Simulation summary

Ba-Ag-In compound Ba2Ag3In6 [P-62m], (10-10) facet, 14.9 Å thick film / HISS / DOS near E_F (about ±0.2 eV): 0.293 states/eV per atom
TaNbW6 [Imm2], (100) surface, 7.9 Å film / DFT-PBEsol / DOS near E_F (about ±0.2 eV): 0.944 states/eV per atom
La3AuAl3Si2 [P-62m], (10-10) surface, 6.2 Å film / DFT-PBEsol / DOS near E_F (about ±0.2 eV): 0.434 states/eV per atom
LaAuAgGe2 (lanthanum gold silver germanide) [I-4m2] / MS-B86bl / DOS near E_F (about ±0.2 eV): 0.268 states/eV per atom
Rh-Cu compound RhCu5 [Cmmm], (100) facet, 3.7 Å thick film / DFT (r2SCAN) (remark: doubtful) / DOS near E_F (about ±0.2 eV): 0.581 states/eV per atom
Mg2AuAg [Fm-3m], (110) surface, 13.8 Å film / r2SCAN+SOC / DOS near E_F (about ±0.2 eV): 0.327 states/eV per atom
Nb2BAs [P63/mmc] / v2-sregTM / DOS near E_F (about ±0.2 eV): 0.302 states/eV per atom
Sc2GeTe [R3m], (11-20) facet, 9.9 Å thick film / DFT (r2SCAN) / DOS near E_F (about ±0.2 eV): 0.340 states/eV per atom
Ti-W-Al compound Ti2WAl [Fm-3m] / r2SCAN+SOC / DOS near E_F (about ±0.2 eV): 0.580 states/eV per atom / Fermi-surface average of v_F: 3.282 10⁵ m/s
ScRh4 [I4/m] / DFT (r2SCAN) / DOS near E_F (about ±0.2 eV): 0.970 states/eV per atom
Pd2Zn5 [P4/mbm], (100) surface, 13.1 Å film / OFR2 / DOS near E_F (about ±0.2 eV): 0.376 states/eV per atom
Ca-Zn-Ga compound Ca3Zn2Ga [P4/mmm], (110) facet, 5.1 Å thick film / N12 (remark: doubtful) / DOS near E_F (about ±0.2 eV): 0.761 states/eV per atom
Zr-Co-Ni compound Zr2CoNi [P21/m], (010) facet, 8.0 Å thick film / HSE12 / DOS near E_F (about ±0.2 eV): 0.492 states/eV per atom
Pd4Te (palladium telluride) [Fdd2] / DFT (r2SCAN) / DOS near E_F (about ±0.2 eV): 0.629 states/eV per atom
Cr2TaNbC4 (chromium tantalum niobium carbide) [R-3m], (11-20) facet, 6.1 Å thick film / DFT (r2SCAN) / DOS near E_F (about ±0.2 eV): 0.408 states/eV per atom / spin polarisation of the electronic states near the Fermi level: 61.35 % / largest local spin magnetic moment μ_spin: 2.607 μB
V-Rh compound VRh8, film with its surfaces parallel to the (100) planes, parent-cubic {110} orientation, thickness of about 8 Å, with replacement of the outermost rhodium by nickel / BEEF-vdW / DOS near E_F (about ±0.2 eV): 1.466 states/eV per atom / spin polarisation of the electronic states near the Fermi level: -7.29 % / largest local spin magnetic moment μ_spin: 0.482 μB